Computed values

Compound & Symmetry & Case & Method & Remark & Result \\
\hline
single H₂O (molecular or dissociated into 2 OH) in a-InZnO (In:Zn = 1:3) & - & at a site beside a void where it rests at charge 0 as two hydroxyls, with O bonded to Zn at 2.00 Å, In at 2.14 Å, Zn at 2.15 Å, and O bonded to Zn at 1.94 Å, Zn at 2.02 Å, Zn at 2.10 Å, Fermi level at the conduction band minimum, against water vapour & DD-PBE0 & a learned potential made the glass; not checked against measurements, and a related check on crystals missed; without dispersion; one site in one model & ΔEf (charge 0) -1.20 eV \\
(-111) HfF4 & - & reaction HfCl2* + F* + SiCl4(g) → HfCl3* + SiFCl3(g) at a top Hf atom (originally bonded to 6 F), cell area 1.78 nm² & RPBE//r2SCAN+rVV10 & not checked against measurements; a state may be metastable & ligand-uptake reaction energy 0.19 eV \\
HfO2 & Pca21 & Ti on Hf's site next to Zr on Hf's site, charge -1, spin 1/2, about C1 symmetry, nucleus: Ti with 7 O at 2.03 to 2.39 Å, part of the defect and with the most spin & HSE06 & the electron may be partly the host's own & atomic spin population (Voronoi partitioning) 0.910 electrons; site-projected net spin of s character (PAW sphere) 0.005 electrons; p-orbital spin population in the atom's PAW sphere 0.007 electrons; Nd↑ − Nd↓ in the atom's PAW sphere 0.876 electrons \\
Si(GeH3)3-GeH3 + H2SO5 reaction in water (Si–Ge bond oxidation, cluster model of SiGe) & - & 3 more explicit waters, c(etchant) = 1 mol/L, etchant preassembled, oxidation in one step & PBE0-D3(BJ)/SMD//B3LYP-D4 & this method missed its lab check; ωB97M-V's barriers for Ge and SiGe are far above those from measured etch rates & largest free energy barrier at 25 °C measured from the reactants or any preceding minimum 118.9 kJ/mol; log10 of the per-bond transition state theory rate in s⁻¹ at 25 °C with 1 M preformed etchant complex -8.0 \\
TiAlN2 & I41/amd & interstitial C, another low site, C takes a site of N and pushes that atom out, C next to 3 Al and 3 Ti, host N displaced off the lattice sites, 0.04 Å from the nearest ideal N site & r²SCAN & rough, from a coarse k-mesh & relaxation volume 11.8 Å^3 \\
ferroelectric LiTaO3 & - & interstitial silver atom (Ag_i) & r²SCAN & a lower state may be missing; the spin is unsure; the guest may have taken a host atom's site & number of unpaired electrons in the +5 charge state 0.0; number of unpaired electrons in the +4 charge state 1; number of unpaired electrons in the +3 charge state 2; number of unpaired electrons in the +2 charge state 1; number of unpaired electrons in the +1 charge state 0.0; local magnetic moment on the Ag atom in charge state +4, within its PAW sphere 0.30 μ_B \\
hydroxylated wurtzite ZnO(0001), with 5.6 bridging OH per nm² & - & surface Zn atom (bonded to 4 O, and to O of the adsorbate; 1.1 Å below the adsorbate-free surface's top heavy atom; one of 2 alike) beside the adsorbed product of the step OH* + MeOH → OMe* + H2O, coverage 0.92 per nm² & PBEsol ΔSCF on r2SCAN+rVV10 geometries & the slab has an unscreened polarization field; the slab's own field lowers the top's lines by roughly 0.2 eV against the substrate's; the product may have lower forms & ΔBE(Zn 2p3/2) vs. the substrate peak 0.31 eV \\
bulk crystalline CuCl2 & C2/m & etch reaction CuCl2(s) + 2 H2O(g) → Cu(OH)2(g) + 2 HCl(g) & HSE06-D3(BJ)//r2SCAN+rVV10 & only r2SCAN+rVV10 has a lab check's verdict; a structure isn't fully relaxed & total reaction energy per atom removed 3.81 eV \\